HSE12s run on monoclinic Ti2ZnAl2Ga (No. 10) finished: V/N = 15.5 Å³/atom
r2SCAN run on orthorhombic La2STe2 (No. 36) finished: V/N = 33.7 Å³/atom
r2SCAN run on Au6CuAl2 (Fmmm) finished: V/N = 16.2 Å³/atom
PBEsol run on triclinic Hf3Ti5Ru2 (No. 1) finished: V/N = 17.0 Å³/atom
PET-OMAD-S (machine-learned potential) run on orthorhombic In2SnGeGa2Te6 (No. 38) finished: V/N = 27.3 Å³/atom
r2SCANh run on BaPbSrCaTe4 (P2/m) finished: V/N = 37.4 Å³/atom
PBEsol run on rhombohedral TaW6 (No. 148) finished: V/N = 15.9 Å³/atom
PBEsol run on rhombohedral CuPt3Co4O8 (No. 166) finished: V/N = 10.0 Å³/atom